Calculated properties

formula, symmetry, case, method, bulk modulus K [GPa]
Eu3Sn2Se2Te3, #12, -, DFT-PBEsol, 44
magnesium mercury selenide (Mg2Hg3Se5), #119, -, PET-MAD-S 1.6 (machine-learned potential), 47
InGa2Se3, C2/m, -, PET-OMAD-S+D3(BJ) (machine-learned potential), 34
manganese silver thallium telluride (MnAgTl2Te4), #121, -, PET-OMat-S (machine-learned potential), 29
PdNiCuSn, Pmmm, -, MACE-MPA-0 (machine-learned potential), 136
Pd-Ag compound Pd2Ag, #139, -, DFT-r2SCAN, 155
beryllium copper gallium selenide (BeCuGaSe3), #8, Cm order with 57% unlike pairs, PET-OMat-S+D3(BJ) (machine-learned potential), 70
Ti-Pt-Au compound Ti5Pt4Au, #123, -, EAM (force field), 146
Zr-Sn compound Zr2Sn, #129, -, DFT-r2SCAN, 105
barium gallium niobium oxide (Ba2GaNbO6), #225, -, MACE-MPA-0+D3(BJ) (machine-learned potential), 152
Ta-Ir compound TaIr3, #139, -, DFT-PBEsol, 352
CaLaCuSSe2, Cmcm, -, DFT-PBEsol, 55